Computed values

We ran r2SCAN on ZrSiSe [P4/nmm] and found that its magnetic moment is 0.00 μB per atom.

When TaS2 [R-3m] is calculated with rev-vdW-DF2, the magnetic moment is 0.00 μB per atom.

When SrBi2O6 [P-31m] is calculated with r2SCAN, the magnetic moment is 0.00 μB per atom.

We ran PBE on stumpflite (PtSb) and found that its magnetic moment is 0.00 μB per atom.